Calculations on a film of Ni5Ge3(100) on BP(110), coincidence cell 4 with r2SCAN+rVV10 with HSE06 band edges (remark: this method failed a lab check: a barrier's change between two metals on one substrate) yield an Ec − EF at the interface of 1.23 eV and an EF − Ev at the interface of 0.719 eV.

Calculations on a film of TbHg(111) on Se(10-10) with r2SCAN+rVV10 with HSE06 band edges (remark: this method failed a lab check: a barrier's change between two metals on one substrate; 4f levels left out) yield an Ec − EF at the interface of 0.454 eV and an EF − Ev at the interface of 1.12 eV.

Calculations on a film of hexagonal C(0001) on BeSe(111)A, coincidence cell 2 with r2SCAN+rVV10 with HSE06 band edges (remark: this method failed a lab check: a barrier's change between two metals on one substrate) yield an Ec − EF at the interface of 2.17 eV and an EF − Ev at the interface of 1.16 eV.

With r2SCAN+rVV10 with HSE06 band edges, we obtain for a film of Zr(10-11) on CaS(100), coincidence cell 2 (remark: this method failed a lab check: a barrier's change between two metals on one substrate) an Ec − EF at the interface of 0.621 eV and an EF − Ev at the interface of 2.77 eV.

Calculations on a film of Al(110) on Cu3TaSe4(110), coincidence cell 2 with r2SCAN+rVV10 with HSE06 band edges (remark: this method failed a lab check: a barrier's change between two metals on one substrate) yield an Ec − EF at the interface of 1.19 eV and an EF − Ev at the interface of 1.21 eV.

With r2SCAN+rVV10 with HSE06 band edges, we obtain for a film of LaZn(110) on AlP(110) (remark: this method failed a lab check: a barrier's change between two metals on one substrate) an Ec − EF at the interface of 0.450 eV and an EF − Ev at the interface of 1.82 eV.

Calculations on Fm-3m LaSe(100) on F-43m TiPtSn(110), fit 2 with r2SCAN+rVV10 with HSE06 band edges (remark: this method failed a lab check: a barrier's change between two metals on one substrate) yield an Ec − EF at the interface of 0.954 eV and an EF − Ev at the interface of 0.251 eV.

With r2SCAN+rVV10 with HSE06 band edges, we obtain for a film of Pt(100) on La2Sn2O7(100) (remark: this method failed a lab check: a barrier's change between two metals on one substrate) an Ec − EF at the interface of 3.07 eV and an EF − Ev at the interface of 1.37 eV.

Calculations on a film of ScSb(100) on PtP2(100) with r2SCAN+rVV10 with HSE06 band edges (remark: this method failed a lab check: a barrier's change between two metals on one substrate) yield an Ec − EF at the interface of 1.00 eV and an EF − Ev at the interface of 0.755 eV.

Calculations on a film of Pr(0001) on CaBr2(010) with r2SCAN+rVV10 with HSE06 band edges (remark: this method failed a lab check: a barrier's change between two metals on one substrate; 4f levels left out) yield an Ec − EF at the interface of 1.72 eV and an EF − Ev at the interface of 4.17 eV.

Calculations on a film of Ta(110) on BeO2H2(101), coincidence cell 2 with r2SCAN+rVV10 with HSE06 band edges (remark: this method failed a lab check: a barrier's change between two metals on one substrate) yield an Ec − EF at the interface of 2.53 eV and an EF − Ev at the interface of 5.07 eV.

Calculations on a film of NdGa2(0001) on BaMg2Sb2(0001) with r2SCAN+rVV10 with HSE06 band edges (remark: this method failed a lab check: a barrier's change between two metals on one substrate; 4f levels left out) yield an Ec − EF at the interface of 0.197 eV and an EF − Ev at the interface of 0.969 eV.

With r2SCAN+rVV10 with HSE06 band edges, we obtain for Fm-3m Ag(110) on R-3m NaScO2(10-14), fit 2 (remark: this method failed a lab check: a barrier's change between two metals on one substrate) an Ec − EF at the interface of 2.54 eV and an EF − Ev at the interface of 3.25 eV.

With r2SCAN+rVV10 with HSE06 band edges, we obtain for a film of V2AlC(0001) on AgCoO2(0001) (remark: this method failed a lab check: a barrier's change between two metals on one substrate) an Ec − EF at the interface of 1.48 eV and an EF − Ev at the interface of 1.31 eV.

Calculations on P4/mmm SrNb4O6(001) on P63/mmc BaAgP(10-10) with r2SCAN+rVV10 with HSE06 band edges (remark: this method failed a lab check: a barrier's change between two metals on one substrate) yield an Ec − EF at the interface of 0.101 eV and an EF − Ev at the interface of 0.634 eV.

Calculations on a NiSi2/BeTe(110) Schottky junction with r2SCAN with HSE06 band edges (remark: this method failed a lab check: a barrier's change between two contacts on one III–V crystal; this method failed a lab check: a barrier's change between two nitrides or other such compounds on Si or Ge) yield an Ec − EF at the interface of 1.74 eV and an EF − Ev at the interface of 0.665 eV.

With r2SCAN+rVV10 with HSE06 band edges, we obtain for a film of Ag(111) on ScAlN2(100) [wurtzite (11-20)] (remark: this method failed a lab check: a barrier's change between two metals on one substrate) an Ec − EF at the interface of 2.80 eV and an EF − Ev at the interface of 1.41 eV.

Calculations on a film of Pt(111) on Al4C3(0001) with r2SCAN+rVV10 with HSE06 band edges (remark: this method failed a lab check: a barrier's change between two metals on one substrate) yield an Ec − EF at the interface of 1.15 eV and an EF − Ev at the interface of 0.996 eV.

With r2SCAN with HSE06 band edges, we obtain for an Er3Si5/Si(110) Schottky junction (remark: 4f levels left out) an Ec − EF at the interface of 0.658 eV and an EF − Ev at the interface of 0.461 eV.

Calculations on the Cu2O(111) (cuprite structure)–Ir(001) interface with r2SCAN+rVV10 with HSE06 band edges yield an Ec − EF at the interface of 1.19 eV.

Calculations on amorphous Al0.7Mg0.3O1.35 on GaN with r2SCAN with hybrid band edges (remark: a learned potential made the glass; this method failed a lab check: barrier for electrons) yield a conduction-band offset ΔEc (barrier for electrons) of 1.98 eV.

With r2SCAN+rVV10 with HSE06 band edges, we obtain for a film of TaO2(100) on Ar(111) (remark: this method failed a lab check: a barrier's change between two metals on one substrate) an Ec − EF at the interface of 3.95 eV and an EF − Ev at the interface of 6.46 eV.

Calculations on a film of Au(110) on BAs(110) with r2SCAN+rVV10 with HSE06 band edges (remark: this method failed a lab check: a barrier's change between two metals on one substrate) yield an Ec − EF at the interface of 1.37 eV and an EF − Ev at the interface of 0.380 eV.

With r2SCAN+rVV10 with HSE06 band edges, we obtain for a film of Hf(0001) on SrBiO3(10-1) (remark: this method failed a lab check: a barrier's change between two metals on one substrate) an Ec − EF at the interface of -0.249 eV and an EF − Ev at the interface of 1.34 eV.